Computed values

Calculations on Co5Ni4 (I4/mmm) with DFT (r2SCAN) yield a compression modulus of 224 GPa. With DFT (r2SCAN), we obtain for Sr2Zn2Sn3 (Cmcm) an absorptive part ε_2 of the interband dielectric function averaged from 800 to 2500 nm of 24. With DFT (r2SCAN), we obtain for TiVMoAl (F-43m) a formation energy per atom of -0.3 eV per atom. Calculations on TlPbScCl6 (P-31c) with r2SCAN+rVV10 yield a d_NN(Sc–Cl) of 2.50 angstrom, a d_NN(Pb–Cl) of 2.88 angstrom and a d_NN(Tl–Cl) of 3.15 angstrom. With r2SCAN+U, we obtain for Ca2ZrVO6 (P21/c) a single-crystal elastic constant C44 of 98.1 GPa, a single-crystal elastic constant C55 of 84.6 GPa, a single-crystal elastic constant C66 of 110 GPa, a single-crystal elastic constant C15 of -4.1 GPa, a single-crystal elastic constant C25 of 3.0 GPa and a single-crystal elastic constant C35 of -4.7 GPa. With DFT (r2SCAN), we obtain for Sr2Ag2Sn3 (Cmcm) an occupation n_4d per Ag atom of 9.8, a centroid of the occupied Ag 4d PDOS (E_F = 0) of -4.76 eV, an occupation n_5s per Sn atom of 1.6, a centroid of the occupied Sn 5s PDOS (E_F = 0) of -7.25 eV, an occupation n_5p per Sn atom of 3.4 and a centroid of the occupied Sn 5p PDOS (E_F = 0) of -2.08 eV. Calculations on AuZrF6 (P-1) with r2SCAN+rVV10 yield a zirconium electric field gradient (V_zz) of -13.0 ×10²¹ V/m², a Zr-site field-gradient asymmetry parameter of 0.07, an abs(C_Q) for Zr of 55.5 MHz and a Zr NQR frequency ν_NQR (highest line) of 16.6 MHz. Calculations on K3HoAc2Se6 (C2/m) with r2SCAN+rVV10 shifted to the HSE06 gap yield a n_∞ of 2.20, an electronic contribution to the dielectric constant of 4.86, a refractive index at 589 nm of 2.33, a double refraction at long wavelengths of 0.109, a 589 nm birefringence of 0.143 and a ν_d of 13. With DFT (r2SCAN), we obtain for La4YGa5 (P4/mmm) an imaginary part of the interband dielectric function at 3 eV of 10 and an imaginary part of the interband dielectric function at 5 eV of 5.8. With DFT (r2SCAN), we obtain for Heusler Ni2HfGa a reflectivity (450 nm) of 36 %, a reflectivity (550 nm) of 49 %, a reflectivity (633 nm) of 46 % and a reflectivity (650 nm) of 44 %. With r2SCAN shifted to the HSE06 gap, we obtain for FeSi4As4 (P1) a calculated absorption edge offset above E_g of 0.17 eV, an E_onset (direct absorption, α = 10/μm) of 2.36 eV, a direct optical absorption coefficient α at λ = 589 nm of 4.1 per μm and a limiting efficiency of a 0.5-micrometre-thick solar cell based on the direct absorption spectrum of 21.6 %. With DFT (r2SCAN), we obtain for CoHf4S8 (C2/m) a net magnetization of 0.1 μB per atom. Calculations on KMnAuS2 (Cmme) with r2SCAN+rVV10 shifted to the HSE06 gap yield a calculated absorption edge offset above E_g of 0.21 eV, an E_onset (direct absorption, α = 10/μm) of 2.79 eV, a direct optical absorption coefficient α at λ = 589 nm of 0.00 per μm and a limiting efficiency of a 0.5-micrometre-thick solar cell based on the direct absorption spectrum of 10.7 %. With r2SCAN+rVV10, we obtain for C24H16Cl2CuN2O4 (P-1) an average Bader charge of N of -1.31 e, an average Bader charge of H of 0.10 e, an average Bader charge of Cu of 1.16 e, an average Bader charge of C of 0.23 e, an average Bader charge of O of -1.24 e and an average Bader charge of Cl of -0.28 e. With DFT (r2SCAN), we obtain for HfZr6Al (P4/mmm) a Hf 5d PDOS at E_F (states/eV/Hf atom) of 1.11, a Zr 4d PDOS at E_F (states/eV/Zr atom) of 1.13 and an Al 3p PDOS at E_F (states/eV/Al atom) of 0.43. Calculations on Na3LaMn3O3(AsO4)3 (P63/m) with r2SCAN+U shifted to the HSE06 gap yield a n_∞ of 1.83, an electronic contribution to the dielectric constant of 3.34, a refractive index at 589 nm of 1.87, a double refraction at long wavelengths of 0.083, a 589 nm birefringence of 0.101 and a ν_d of 22. With DFT (r2SCAN), we obtain for Ni2Ga2Si (P-3m1) an imaginary part of the interband dielectric function at 3 eV of 15 and an imaginary part of the interband dielectric function at 5 eV of 13. With r2SCAN+rVV10, we obtain for Ba2TeS4 (P21/m) an effective electron mass in the b direction of 0.35 mₑ, a conduction-band effective mass at 19° from [101] of 1.2 mₑ and a conduction-band effective mass at 5° from [10−1] of 1.6 mₑ. Calculations on HfGa3Al2 (Cmmm) with DFT (r2SCAN) yield a small-sphere absorption in water over the 400–700 nm range of 8.1 μm²/μm³ and a small-sphere absorption in water over the 700–1350 nm range of 2.9 μm²/μm³. With DFT (r2SCAN), we obtain for V4CoAuC2 (P-6m2) an occupation n_2p per C atom of 3.3 and a centroid of the occupied C 2p PDOS (E_F = 0) of -4.64 eV. Calculations on TiGeMoO6 (P-31c) with r2SCAN+U yield a compression modulus of 238 GPa. With r2SCAN shifted to the HSE06 gap, we obtain for K2MgV2O7 (P42/mnm) an E_onset (direct absorption, α = 1/μm) of 5.33 eV, a calculated absorption edge offset above E_g of 0.01 eV, an E_onset (direct absorption, α = 10/μm) of 5.43 eV, a direct optical absorption coefficient α at λ = 589 nm of 0.00 per μm and a limiting efficiency of a 0.5-micrometre-thick solar cell based on the direct absorption spectrum of 0.0 %. Calculations on BaAm2S4 (Pnma) with r2SCAN+rVV10 yield a V/N of 26 Å3/atom. With DFT (r2SCAN), we obtain for TiCuAuZn (F-43m) a compression modulus of 148 GPa.